Relaxed structures from a DFT study of cleavage through a sheet of Al on Si sites in the (001) plane of MoSi2 (I4/mmm); C11b structure, 2.44 Al per nm² or 1 per 4 primitive cells of the plane, neutral cell, cut between atomic planes 1.33 Å apart, with Si outermost on both sides

They can include metastable forms, forms that only their symmetry keeps from distorting, and reference structures, such as a clean host or a free molecule. Many lattices were held, and may come from another functional. Learned potentials proposed many of the starting structures, and made any amorphous part.

A slab (1 Al, 12 Mo and 23 Si atoms), relaxed in r2SCAN with the first 12 atoms held:
36
Lattice="6.4041 0 0 0 6.4041 0 0 0 22.9" pbc="T T F"
Si 1.602 1.601 10.159
Si 4.804 1.601 10.159
Si 1.602 4.803 10.159
Si 4.804 4.803 10.159
Mo 0.001 0 11.446
Mo 3.203 0 11.446
Mo 0.001 3.202 11.446
Mo 3.203 3.202 11.446
Si 1.602 1.601 12.734
Si 4.804 1.601 12.734
Si 1.602 4.803 12.734
Si 4.804 4.803 12.734
Si 0.001 0 6.362
Si 3.203 0 6.364
Si 0.001 3.202 6.364
Si 3.203 3.202 6.364
Mo 1.602 1.6 7.567
Mo 4.804 1.6 7.567
Mo 1.602 4.803 7.567
Mo 4.804 4.803 7.567
Si 0.001 0 8.853
Si 3.203 0 8.851
Si 0.001 3.202 8.851
Si 3.203 3.202 8.852
Si 3.203 0 14.032
Si 0.001 3.202 14.032
Si 0.001 0 14.078
Si 3.203 3.202 14.068
Mo 1.592 1.59 15.323
Mo 4.814 1.59 15.323
Mo 1.592 4.813 15.323
Mo 4.814 4.813 15.323
Si 3.203 0 16.479
Si 0.001 3.202 16.479
Si 0.001 0 16.615
Al 3.203 3.202 16.644

A periodic cell of the crystal with a sheet of the guest (1 Al, 12 Mo and 23 Si atoms), relaxed in r2SCAN with its height free:
36
Lattice="6.4041 0 0 0 6.4041 0 -1.601 -1.601 11.7802" pbc="T T T"
Si -0.004 -0.004 0.673
Si 3.205 -0.003 0.672
Si -0.003 3.205 0.672
Si 3.205 3.205 0.673
Mo 1.601 1.601 1.965
Mo 4.803 1.601 1.975
Mo 1.601 4.803 1.975
Mo 4.803 4.803 2.001
Si -0.001 -0.001 3.262
Si 3.203 0 3.262
Si 0 3.203 3.262
Si 3.203 3.203 3.263
Si 1.6 1.6 4.599
Si 4.803 1.6 4.598
Si 1.6 4.803 4.598
Si 4.803 4.803 4.601
Mo 0.001 0.001 5.883
Mo 3.201 0.001 5.884
Mo 0.001 3.201 5.884
Mo 3.201 3.201 5.896
Si 1.602 1.602 7.184
Si 4.803 1.602 7.183
Si 1.602 4.803 7.183
Si 4.803 4.803 7.183
Si 0 0 8.514
Si 3.202 0 8.512
Si 0 3.202 8.512
Si 3.202 3.202 8.544
Mo 1.581 1.581 9.792
Mo 4.823 1.581 9.792
Mo 1.581 4.823 9.792
Mo 4.823 4.823 9.792
Si 0 0 11.115
Si 3.202 0 11.106
Si 0 3.202 11.106
Al 3.202 3.202 11.137
